Simulation summary

Au7 Ga1 (space group Fm-3m, cubic) by DFT-LDA (remark: doubtful: it includes the strain energy of another functional's geometry) -> E_f -0.03 eV atom⁻¹